PBE0-D3(BJ)//ωB97X-D3(BJ) predicts that the SiH3⁻ + YCl2 fragmentation channel in DEA to gaseous Y(SiH3)Cl2 (remark: not checked against measurements) has a 0 K thermochemical threshold energy of 1.08 eV. B2GP-PLYP-D3(BJ)//ωB97X-D3(BJ) predicts that the gas-phase dissociative ionization e⁻ + CoH(CO)3 → Co(CO)3⁺ + H + 2 e⁻ (remark: not checked against measurements) has a 0 K thermochemical threshold energy of 10.46 eV. CCSD(T)//ωB97X-D3(BJ) predicts that the gas-phase dissociative ionization e⁻ + SiH3(CH2SiMe3) → SiH2(CH2SiMe3)⁺ (rearranged) + H + 2 e⁻ (remark: not checked against measurements) has a 0 K thermochemical threshold energy of 10.08 eV. PBE0-D3(BJ)//ωB97X-D3(BJ) gives the gas-phase dissociative electron attachment e⁻ + ZrCp(NH2) → Zr(NH2) + Cp⁻ (remark: not checked against measurements; a ground state's spin is unsure) a 0 K thermochemical threshold energy of 2.93 eV. B2GP-PLYP-D3(BJ)//ωB97X-D3(BJ) gives the gas-phase dissociative ionization e⁻ + Hf(NEt2)3 → Hf(NEt2)2⁺ (rearranged) + NEt2 + 2 e⁻ (remark: not checked against measurements) a 0 K thermochemical threshold energy of 9.09 eV. B2GP-PLYP-D3(BJ)//ωB97X-D3(BJ) predicts that the gas-phase dissociative electron attachment e⁻ + CFBr2I → CBr2I⁻ + F (remark: not checked against measurements) has a 0 K thermochemical threshold energy of 1.96 eV. PBE0-D3(BJ)//ωB97X-D3(BJ) gives the gas-phase dissociative electron attachment e⁻ + TiCl(OMe)2 → Ti(OMe)2⁻ + Cl (remark: not checked against measurements) a 0 K thermochemical threshold energy of 4.48 eV. PBE0-D3(BJ)//ωB97X-D3(BJ) gives the gas-phase dissociative ionization e⁻ + TeMeCl → TeCl⁺ + CH3 + 2 e⁻ (remark: not checked against measurements) a 0 K thermochemical threshold energy of 11.05 eV. PBE0-D3(BJ)//ωB97X-D3(BJ) gives the gas-phase dissociative electron attachment e⁻ + HfCp(OH) → Hf(OH) + Cp⁻ (remark: not checked against measurements) a 0 K thermochemical threshold energy of 2.59 eV. ωB97M-V//ωB97X-D3(BJ) gives the gas-phase dissociative electron attachment e⁻ + SiMeEt → SiMe + C2H5⁻ (remark: not checked against measurements) a 0 K thermochemical threshold energy of 3.29 eV. ωB97M-V//ωB97X-D3(BJ) gives the dissociative attachment process e + PH2Br → H⁻ + PHBr in the gas phase (remark: not checked against measurements) a 0 K thermochemical threshold energy of 2.52 eV. PBE0-D3(BJ)//ωB97X-D3(BJ) predicts that the gas-phase dissociative ionization e⁻ + dmamp → CH2NMe2 + Me2CO⁺ + 2 e⁻ (parent molecule: 1-dimethylamino-2-methyl-2-propoxyl radical) (remark: not checked against measurements) has a 0 K thermochemical threshold energy of 9.25 eV.